Relaxed structures from a DFT study of P on Ga's site at the Ga core of the 30° Shockley partial in GaAs (F-43m)

They can include metastable forms and reference structures, such as a clean host or a free molecule. Learned potentials proposed many of the starting structures, and made any amorphous part.

The defect in the dipole's cell (As288Ga287P), relaxed in r2SCAN:
576
Lattice="21.4436 -19.6645 0.9696 20.3312 19.6645 -0.8532 0 0 16.0337" pbc="T T T"
As 12.494 9.417 -0.362
Ga 28.723 10.217 -0.279
As 17.193 6.135 -0.182
Ga 26.449 6.938 -0.189
As 19.487 9.397 -0.166
As 26.423 9.388 -0.202
Ga 14.829 10.226 -0.238
Ga 21.803 10.21 -0.157
As 14.855 12.685 -0.219
Ga 24.115 13.48 -0.154
As 21.906 2.85 -0.06
Ga 17.258 3.685 -0.113
Ga 24.208 3.672 -0.08
As 24.144 6.123 -0.14
Ga 19.513 6.945 -0.147
As 21.806 12.664 -0.13
Ga 17.189 13.49 -0.144
As 17.255 15.941 -0.066
As 24.141 15.933 -0.085
Ga 19.585 16.778 -0.036
As 12.97 -0.459 0.14
Ga 15.213 0.414 0.055
Ga 22.02 0.397 0.058
Ga 26.873 -2.859 0.249
Ga 12.989 -2.921 0.286
As 29.307 -6.916 0.403
As 31.7 -3.535 0.403
Ga 10.732 -6.312 0.468
Ga 31.633 -6.022 0.498
As 10.76 -3.902 0.473
As 8.394 -7.013 0.596
Ga 6.104 -2.9 0.715
Ga 34.103 -2.699 0.784
As 6.147 -0.425 0.853
As 34.161 -0.27 0.984
Ga 3.91 0.445 0.955
As 41.245 -0.425 1.084
Ga 38.952 0.4 1.134
As 4.224 2.888 1.193
Ga 6.584 3.691 1.26
As 6.639 6.149 1.365
Ga 34.491 3.614 1.485
As 34.497 6.094 1.528
Ga 8.983 6.937 1.555
Ga 11.329 10.269 1.615
As 11.428 2.81 1.681
As 13.688 6.135 1.721
Ga 29.904 6.984 1.689
As 29.891 9.424 1.699
As 9.587 -0.625 1.762
As 32.11 2.905 1.83
Ga 13.742 3.678 1.799
As 27.613 6.139 1.81
Ga 16.016 6.951 1.806
As 16 9.407 1.78
As 22.959 9.39 1.844
Ga 18.326 10.216 1.835
Ga 25.268 10.203 1.809
As 25.264 12.653 1.832
As 18.429 2.856 1.915
As 25.366 2.854 1.933
Ga 20.739 3.672 1.93
Ga 27.654 3.688 1.889
As 20.676 6.123 1.867
Ga 22.987 6.938 1.863
As 18.342 12.67 1.863
Ga 20.661 13.489 1.885
Ga 23.031 16.775 1.948
Ga 25.508 0.403 2.032
As 20.716 15.943 1.96
As 16.276 -0.418 2.115
As 23.211 -0.424 2.06
As 29.996 -0.305 2.108
Ga 11.768 0.396 2.073
Ga 18.573 0.407 2.075
As 18.74 -16.797 2.189
Ga 21.047 -15.959 2.161
As 21.112 -13.503 2.243
As 21.04 -3.693 2.194
Ga 16.409 -2.872 2.217
Ga 23.352 -2.876 2.199
Ga 16.474 -12.719 2.302
Ga 23.431 -12.68 2.255
As 16.488 -10.257 2.33
As 23.457 -10.221 2.286
Ga 18.799 -9.426 2.286
Ga 25.783 -9.401 2.331
As 18.783 -6.969 2.272
As 25.783 -6.938 2.309
Ga 14.157 -6.166 2.349
Ga 21.096 -6.148 2.257
As 14.117 -3.711 2.304
As 28.086 -3.632 2.298
Ga 30.433 -2.777 2.338
Ga 28.113 -6.104 2.38
Ga 9.56 -3.014 2.404
As 30.451 -10.249 2.483
Ga 11.877 -9.453 2.465
As 11.863 -7.009 2.493
As 32.793 -6.918 2.531
Ga 7.236 -6.204 2.614
P 31.999 0.697 2.63
Ga 35.132 -6.119 2.737
As 7.255 -3.759 2.664
Ga 7.5 0.415 2.741
As 35.183 -3.66 2.803
Ga 37.537 -2.879 2.908
As 2.845 -0.425 2.965
Ga 35.398 0.346 3.046
Ga 0.562 0.419 3.018
As 37.724 -0.423 3.089
As 7.8 2.83 3.252
As 35.623 2.82 3.461
Ga 10.172 3.59 3.606
As 10.165 6.077 3.592
Ga 33.381 6.964 3.55
As 12.494 9.415 3.646
As 31.039 6.275 3.708
Ga 12.493 6.939 3.698
Ga 28.736 10.218 3.724
As 14.926 2.854 3.847
Ga 31.017 3.868 3.796
As 17.188 6.127 3.826
Ga 26.455 6.952 3.819
As 19.49 9.394 3.841
As 26.429 9.401 3.804
Ga 14.826 10.233 3.768
As 14.845 12.697 3.784
As 21.908 2.851 3.946
As 28.784 2.885 3.907
Ga 17.251 3.673 3.899
Ga 24.206 3.672 3.932
As 24.152 6.125 3.867
Ga 19.51 6.94 3.863
Ga 21.807 10.211 3.851
As 21.82 12.667 3.876
Ga 17.179 13.497 3.864
Ga 24.133 13.487 3.853
As 24.188 15.946 3.919
As 17.236 15.952 3.942
Ga 19.564 16.778 3.973
As 19.762 -0.422 4.07
As 26.551 -0.431 4.108
Ga 15.058 0.409 4.089
Ga 22.054 0.401 4.056
Ga 28.798 0.422 4.099
As 22.191 -16.784 4.159
Ga 17.579 -15.976 4.209
Ga 24.517 -15.951 4.174
As 17.576 -3.696 4.218
As 24.527 -3.696 4.228
Ga 19.877 -2.874 4.189
As 12.735 -0.439 4.196
As 17.635 -13.517 4.289
As 24.586 -13.496 4.262
Ga 19.946 -12.69 4.253
Ga 26.917 -12.681 4.328
As 19.963 -10.233 4.287
As 26.951 -10.219 4.35
Ga 15.348 -9.426 4.344
Ga 22.28 -9.414 4.285
As 15.327 -6.975 4.337
As 22.264 -6.96 4.271
Ga 17.629 -6.149 4.277
Ga 24.584 -6.148 4.297
Ga 12.943 -2.889 4.297
Ga 26.844 -2.871 4.268
As 13.05 -10.261 4.432
As 29.297 -6.925 4.412
As 31.654 -3.577 4.418
Ga 29.284 -9.4 4.459
Ga 10.674 -6.15 4.484
Ga 31.628 -6.064 4.501
As 10.642 -3.67 4.495
As 8.386 -6.998 4.602
Ga 6.176 -2.903 4.716
Ga 34.023 -2.814 4.813
As 6.426 -0.439 4.81
Ga 4.1 0.416 4.925
Ga 32.091 0.744 5.025
As 34.266 -0.373 5.14
As 41.136 -0.421 5.094
Ga 38.835 0.41 5.137
As 4.255 2.874 5.19
Ga 6.601 3.68 5.253
As 6.649 6.142 5.361
Ga 34.53 3.76 5.478
As 34.535 6.196 5.542
Ga 8.988 6.935 5.556
Ga 11.329 10.264 5.623
As 11.389 2.786 5.712
As 32.22 3.055 5.723
As 13.677 6.118 5.733
Ga 29.89 7.015 5.741
As 29.886 9.447 5.727
Ga 13.724 3.654 5.816
As 27.602 6.155 5.828
Ga 16.009 6.941 5.812
As 15.997 9.4 5.781
Ga 18.325 10.212 5.839
Ga 25.268 10.198 5.82
As 25.261 12.647 5.846
As 18.435 2.855 5.922
Ga 20.743 3.67 5.94
Ga 27.627 3.707 5.888
As 20.679 6.122 5.874
Ga 22.99 6.935 5.87
As 22.96 9.387 5.852
As 18.345 12.668 5.861
Ga 20.665 13.489 5.885
Ga 23.039 16.782 5.937
As 30.145 -0.363 6.025
Ga 18.592 0.406 6.048
As 25.346 2.858 5.954
As 20.724 15.945 5.952
As 16.302 -0.424 6.063
As 23.161 -0.427 6.102
Ga 25.436 0.406 6.101
As 18.716 -16.794 6.2
Ga 21.032 -15.959 6.17
As 21.036 -3.691 6.209
Ga 16.411 -2.876 6.21
Ga 23.346 -2.877 6.215
As 21.099 -13.503 6.25
Ga 16.507 -12.669 6.309
Ga 23.419 -12.679 6.264
As 16.504 -10.22 6.343
As 23.448 -10.223 6.294
Ga 18.812 -9.408 6.297
Ga 25.774 -9.408 6.342
As 18.786 -6.956 6.286
As 25.771 -6.95 6.318
Ga 14.163 -6.169 6.342
Ga 21.098 -6.143 6.27
As 14.12 -3.715 6.283
As 28.063 -3.663 6.305
Ga 30.391 -2.804 6.346
Ga 11.632 0.384 6.269
Ga 11.879 -9.456 6.438
As 11.868 -7.013 6.433
Ga 28.099 -6.125 6.391
As 30.451 -10.252 6.489
As 32.79 -6.924 6.545
Ga 7.232 -6.218 6.633
Ga 9.53 -3.014 6.62
As 7.233 -3.777 6.709
Ga 35.129 -6.128 6.751
As 35.169 -3.665 6.835
Ga 37.525 -2.872 6.921
As 2.872 -0.415 6.893
Ga 7.366 0.435 6.936
Ga 0.577 0.419 6.956
As 37.668 -0.411 7.137
As 9.527 -0.619 7.248
Ga 35.358 0.447 7.224
As 7.765 2.856 7.279
As 35.6 2.897 7.471
Ga 10.152 3.607 7.628
As 10.156 6.087 7.603
Ga 33.371 6.993 7.572
As 31.06 6.203 7.712
Ga 12.489 6.94 7.707
As 12.495 9.414 7.654
Ga 28.721 10.225 7.745
Ga 31.06 3.76 7.759
As 17.194 6.134 7.833
Ga 26.447 6.947 7.84
As 19.49 9.394 7.847
As 26.423 9.395 7.82
Ga 14.83 10.224 7.771
As 14.856 12.684 7.785
As 14.947 2.853 7.854
As 28.794 2.896 7.882
Ga 17.259 3.683 7.904
As 24.143 6.126 7.883
Ga 19.514 6.942 7.869
Ga 21.806 10.208 7.859
As 21.81 12.662 7.883
Ga 17.19 13.492 7.864
Ga 24.119 13.478 7.861
As 17.256 15.948 7.934
As 24.147 15.932 7.926
Ga 28.949 0.451 7.997
As 21.9 2.851 7.964
Ga 24.2 3.675 7.952
Ga 19.588 16.78 7.971
As 19.712 -0.419 8.096
As 26.664 -0.411 8.077
Ga 15.218 0.414 8.074
Ga 22.008 0.399 8.09
As 22.196 -16.786 8.152
Ga 17.581 -15.964 8.226
Ga 24.524 -15.955 8.168
As 17.56 -3.689 8.23
As 24.534 -3.687 8.237
Ga 19.864 -2.87 8.201
As 12.974 -0.458 8.158
As 17.638 -13.505 8.3
As 24.587 -13.5 8.26
Ga 19.949 -12.685 8.266
Ga 26.921 -12.694 8.329
As 19.968 -10.229 8.296
Ga 22.283 -9.411 8.297
As 22.269 -6.956 8.28
Ga 17.619 -6.142 8.289
Ga 24.589 -6.142 8.307
Ga 12.991 -2.921 8.303
Ga 26.852 -2.861 8.274
As 13.029 -10.223 8.447
As 26.951 -10.23 8.356
Ga 15.339 -9.415 8.357
As 15.313 -6.963 8.35
As 29.293 -6.935 8.422
As 31.641 -3.584 8.425
Ga 29.283 -9.409 8.467
Ga 10.735 -6.313 8.485
Ga 31.622 -6.067 8.514
As 10.762 -3.902 8.49
As 8.395 -7.007 8.616
Ga 6.109 -2.903 8.729
Ga 34.007 -2.799 8.845
As 6.156 -0.428 8.86
Ga 3.921 0.445 8.954
As 41.22 -0.42 9.076
Ga 38.922 0.41 9.114
As 34.149 -0.354 9.223
As 4.228 2.887 9.205
Ga 6.586 3.689 9.274
As 6.639 6.147 9.381
Ga 34.493 3.746 9.52
As 34.528 6.186 9.552
Ga 8.983 6.934 9.572
Ga 11.329 10.26 9.633
As 11.428 2.81 9.698
As 32.193 2.994 9.739
As 13.688 6.135 9.738
Ga 29.901 7.003 9.726
As 29.891 9.439 9.729
As 9.588 -0.626 9.778
Ga 13.742 3.678 9.816
As 27.615 6.14 9.833
Ga 16.016 6.949 9.819
As 16.001 9.404 9.79
Ga 18.327 10.213 9.846
Ga 25.268 10.208 9.831
As 18.427 2.857 9.936
Ga 27.669 3.685 9.909
As 20.675 6.125 9.887
Ga 22.986 6.94 9.885
As 22.959 9.392 9.864
As 18.346 12.667 9.868
As 25.264 12.657 9.851
Ga 20.665 13.488 9.895
As 30.039 -0.405 10.018
As 25.374 2.858 9.956
Ga 20.736 3.673 9.953
As 20.722 15.943 9.965
Ga 23.036 16.775 9.957
As 16.276 -0.417 10.137
As 23.209 -0.421 10.09
Ga 11.769 0.396 10.09
Ga 18.572 0.409 10.101
Ga 25.505 0.405 10.071
As 18.734 -16.792 10.201
Ga 21.045 -15.959 10.172
As 21.041 -3.687 10.213
Ga 16.41 -2.87 10.236
Ga 23.352 -2.872 10.222
As 21.107 -13.504 10.257
Ga 16.501 -12.673 10.322
Ga 23.426 -12.685 10.271
As 16.503 -10.223 10.348
As 23.45 -10.228 10.303
Ga 18.812 -9.408 10.304
Ga 25.774 -9.414 10.349
As 18.789 -6.956 10.29
As 25.767 -6.957 10.326
Ga 21.1 -6.14 10.276
As 14.119 -3.708 10.323
As 28.052 -3.678 10.314
Ga 14.158 -6.162 10.368
Ga 28.093 -6.135 10.401
Ga 9.561 -3.015 10.422
Ga 30.375 -2.823 10.358
Ga 32.182 0.642 10.406
As 30.45 -10.254 10.501
Ga 11.879 -9.447 10.489
As 11.865 -7.004 10.513
As 32.795 -6.929 10.551
Ga 7.237 -6.204 10.637
As 7.255 -3.759 10.683
Ga 35.142 -6.149 10.751
As 35.201 -3.695 10.818
Ga 7.499 0.414 10.755
Ga 37.558 -2.89 10.918
As 2.864 -0.425 10.959
Ga 0.588 0.423 10.997
As 37.808 -0.436 11.107
Ga 35.521 0.363 11.177
As 7.799 2.829 11.269
As 35.627 2.848 11.462
Ga 10.171 3.59 11.623
As 10.164 6.076 11.61
Ga 33.385 6.977 11.585
As 31.055 6.251 11.724
Ga 12.492 6.939 11.717
As 12.494 9.414 11.666
Ga 31.092 3.836 11.761
As 17.186 6.129 11.844
Ga 26.458 6.954 11.837
As 26.43 9.403 11.825
Ga 14.83 10.222 11.782
Ga 28.739 10.214 11.756
As 14.855 12.68 11.798
As 14.924 2.855 11.865
As 28.843 2.862 11.894
Ga 17.248 3.675 11.918
Ga 24.211 3.673 11.949
As 24.155 6.126 11.887
Ga 19.507 6.943 11.88
As 19.488 9.397 11.857
Ga 21.804 10.215 11.869
As 21.817 12.671 11.893
Ga 17.188 13.483 11.874
Ga 24.13 13.491 11.871
As 17.258 15.933 11.946
As 24.184 15.949 11.936
As 21.911 2.853 11.966
Ga 19.581 16.773 11.981
As 19.768 -0.418 12.095
As 26.638 -0.421 12.108
Ga 15.054 0.41 12.108
Ga 22.062 0.403 12.086
Ga 28.927 0.383 12.051
As 22.196 -16.781 12.166
Ga 17.586 -15.967 12.227
Ga 24.52 -15.95 12.185
As 17.578 -3.693 12.237
As 24.533 -3.691 12.247
Ga 19.879 -2.87 12.209
As 12.732 -0.439 12.215
As 17.643 -13.508 12.306
As 24.588 -13.495 12.277
Ga 19.952 -12.685 12.272
Ga 26.919 -12.681 12.344
As 19.967 -10.228 12.304
Ga 22.283 -9.411 12.304
As 22.267 -6.956 12.289
Ga 17.632 -6.145 12.297
Ga 24.587 -6.144 12.316
Ga 12.942 -2.889 12.316
Ga 26.853 -2.867 12.287
As 26.953 -10.219 12.367
Ga 15.351 -9.419 12.367
As 15.329 -6.97 12.357
As 29.303 -6.927 12.429
As 31.67 -3.573 12.427
As 13.053 -10.252 12.458
Ga 29.287 -9.4 12.477
Ga 10.674 -6.15 12.506
Ga 31.635 -6.055 12.519
As 10.64 -3.67 12.515
As 8.387 -7 12.628
Ga 6.173 -2.901 12.734
Ga 34.071 -2.843 12.83
As 6.422 -0.437 12.827
Ga 4.096 0.419 12.94
Ga 32.312 0.624 12.896
As 41.227 -0.429 13.084
Ga 38.961 0.418 13.121
As 34.46 -0.443 13.214
As 4.253 2.876 13.206
Ga 6.599 3.68 13.27
As 6.649 6.143 13.379
Ga 34.542 3.724 13.515
As 34.542 6.17 13.563
Ga 8.988 6.938 13.574
Ga 11.329 10.273 13.642
As 11.386 2.787 13.73
As 32.253 2.943 13.698
Ga 13.721 3.654 13.834
As 13.676 6.118 13.752
As 27.612 6.142 13.836
Ga 16.007 6.942 13.831
Ga 29.912 6.971 13.764
As 15.996 9.401 13.802
As 29.895 9.415 13.751
Ga 25.265 10.2 13.838
As 18.434 2.857 13.939
Ga 27.657 3.691 13.862
As 20.677 6.125 13.891
Ga 22.987 6.938 13.885
As 22.957 9.389 13.87
Ga 18.323 10.212 13.858
As 25.257 12.649 13.865
As 18.343 12.667 13.882
Ga 20.662 13.49 13.904
As 30.282 -0.35 14.008
As 25.369 2.854 13.96
Ga 20.743 3.673 13.956
As 20.721 15.946 13.974
Ga 23.036 16.783 13.958
As 16.299 -0.424 14.081
As 23.209 -0.421 14.117
Ga 18.589 0.407 14.066
Ga 25.506 0.401 14.102
As 18.734 -16.787 14.21
Ga 21.042 -15.954 14.182
As 21.043 -3.687 14.228
Ga 16.41 -2.877 14.229
Ga 23.355 -2.873 14.232
As 21.107 -13.499 14.268
Ga 16.507 -12.677 14.33
Ga 23.425 -12.674 14.281
As 23.453 -10.218 14.312
Ga 18.813 -9.409 14.316
As 18.789 -6.956 14.304
As 25.78 -6.943 14.334
Ga 21.101 -6.141 14.288
As 14.119 -3.717 14.302
As 28.088 -3.654 14.316
Ga 11.626 0.384 14.287
As 16.505 -10.226 14.362
Ga 25.779 -9.402 14.359
Ga 14.161 -6.171 14.363
Ga 28.109 -6.115 14.405
Ga 30.423 -2.788 14.368
As 30.453 -10.249 14.508
Ga 11.878 -9.46 14.463
As 11.866 -7.017 14.455
As 32.794 -6.914 14.566
Ga 9.526 -3.012 14.638
Ga 7.228 -6.215 14.652
As 7.228 -3.774 14.728
Ga 35.145 -6.145 14.768
As 35.206 -3.699 14.847
Ga 37.563 -2.896 14.928
As 2.882 -0.415 14.918
Ga 0.591 0.422 14.986
Ga 7.356 0.436 14.958
As 37.9 -0.455 15.109
Ga 35.632 0.318 15.247
As 9.52 -0.618 15.267
As 7.761 2.856 15.298
As 35.646 2.814 15.466
Ga 10.149 3.608 15.645
As 10.155 6.088 15.621
Ga 33.377 6.964 15.588
Ga 31.08 3.649 15.738
As 31.085 6.121 15.739
Ga 12.488 6.943 15.725
As 14.946 2.853 15.871
As 28.785 2.899 15.888
Ga 29.039 0.475 15.959
As 19.72 -0.419 16.105
As 26.74 -0.409 16.097
As 22.198 -16.782 16.172
Ga 17.585 -15.97 16.245
Ga 24.525 -15.953 16.187
As 17.56 -3.692 16.246
Ga 19.864 -2.871 16.216
As 17.645 -13.513 16.317
As 24.592 -13.496 16.278
Ga 19.952 -12.685 16.284
Ga 26.925 -12.688 16.347
As 19.971 -10.229 16.314
Ga 22.287 -9.408 16.315
As 22.276 -6.952 16.297
Ga 17.617 -6.148 16.306
Ga 24.597 -6.135 16.323
As 24.549 -3.68 16.253
As 26.957 -10.221 16.373
Ga 15.336 -9.428 16.375
As 15.311 -6.973 16.368
As 13.028 -10.247 16.467
Ga 29.289 -9.394 16.485
